At the r2SCAN level, ScHf4Zr4 (space group I4/mmm, no. 139) shows an interstitial electron count per f.u. of 0.10. At the r2SCAN level, Y5Cu2Bi (space group I4/mcm, no. 140) shows an interstitial electron count per f.u. of 0.23. According to r2SCAN, Y7Au2S2 (space group Imm2, no. 44) has an interstitial electron count per f.u. of 0.24. According to r²SCAN+rVV10, Y3InO (space group Ama2, no. 40) has an interstitial electron count per f.u. of 0.17. According to r2SCAN, Y4IrAg (space group F-43m, no. 216) has an interstitial electron count per f.u. of 0.22. At the r2SCAN level, Sc3Zr (space group Pmm2) shows an interstitial electron count per f.u. of 0.16. According to r2SCAN, Zr7Bi (space group Fm-3m, no. 225) has an interstitial electron count per f.u. of 0.02. According to r2SCAN, Hf3Ag4 (space group I4/mmm, no. 139) has an interstitial electron count per f.u. of 0.13. At the r2SCAN level, MgZr6Bi2 (space group P-62m) shows an interstitial electron count per f.u. of 0.19. At the r2SCAN level, Ca7Cu3 (space group P6_3mc, no. 186) shows an interstitial electron count per f.u. of 0.15. At the r2SCAN level, CaMg14Cu (space group Amm2, no. 38) shows an interstitial electron count per f.u. of 0.33. At the r²SCAN+rVV10 level, Ca10Bi3Sb3 (space group P-62m) shows an interstitial electron count per f.u. of 0.42.